Computed values

Compound; Symmetry; Case; Method; Result
Sc2MgGeO5; P3m1; -; r2SCAN+rVV10; CBM effective mass 1.32 mₑ
β-Mn-type Mo3Al2C; -; +1.5% (110) biaxial strain; PET-MAD-S 1.6 (machine-learned potential); "E_strain 7.879 meV/atom; half-trace of the in-plane stress tensor (compression negative) 6.111 GPa"